Q: What does hybrid DFT (HSE06) give for Lu incorporated on the Sc sublattice (Lu<sub>Sc</sub>) (site 1 of 2) in Sc<sub>4</sub>In<sub>3</sub>N<sub>7</sub> (R3, No. 146) (25% Lu-doped)?
A: The calculated widest gap near the Fermi level is 3.018 eV and the calculated gap between filled and empty levels is 3.018 eV.

Q: What does DFT (PBEsol) give for Sb incorporated on the Sn sublattice (Sb<sub>Sn</sub>) in ordered Sr<sub>0.5</sub>Ca<sub>0.5</sub>Ni<sub>2</sub>Sn (P-6m2, No. 187) (site fraction 1/8)?
A: The substitution energy is -0.37 eV.

Q: What does DFT (r2SCAN) give for VGaF<sub>6</sub> (P-1, No. 2)?
A: The largest spin moment on one atom is 1.860 μB.

Task: estimate the r2SCAN+rVV10 result for a sheet of SnGeS3 (P21/c) (2 layers).
Answer: cleavage energy 0.33 J/m2

Q: What does PBEsol+DMFT give for B2 CoFe?
A: The largest lasting moment of a d shell in the paramagnet is 2.416 μB and the largest instantaneous moment of a d shell is 2.681 μB.

Task: estimate the DFT (r2SCAN) result for Nb<sub>2</sub>Pd (I4/mcm, No. 140).
Answer: lattice constant a 6.372 Å, lattice constant c 5.152 Å, density 9.279 g/cm³, mean distance to the nearest neighbour 2.664 Å and shortest distance between two atoms 2.576 Å

Task: estimate the HISS result for Hg incorporated on the Ag sublattice (Hg<sub>Ag</sub>) in AgAlTe<sub>2</sub> (I-42d, No. 122) (site fraction 1/8) (remark: doubtful).
Answer: calculated widest gap near the Fermi level 1.522 eV, net spin moment of the cell 0.500 μB and largest spin moment on one atom 0.154 μB
Experimentally, undoped AgAlTe2 (chalcopyrite, I-42d) has a band gap of 2.35 eV.

Task: estimate the rMS-RPBEl result for a (010) slab of PtPd<sub>4</sub>Bi (thickness t ≈ 8 Å (ordered-cell indices)).
Answer: density of states within about 0.2 eV of the Fermi level 0.965 states/eV per atom